Computed values

orthorhombic Co3Fe3Ti2TaSi3 (Imm2, No. 44) / PET-OMat-S (machine-learned potential) / volume per atom 12.0 Å^3/atom